Calculated properties

Crystal, System, Functional, Remark, Fermi level below the valence band edge [eV], Fermi level below the conduction band edge [eV]
SiGe (F-43m) with 6.25% of the Si atoms replaced by Tl (1.5×10²¹ cm⁻³), "ordered alloy supercell, periodic charge-neutral doping, pristine r2SCAN lattice constants, SOC not included", HSE06 on r²SCAN geometries, not checked against measurements, 0.391, 1.230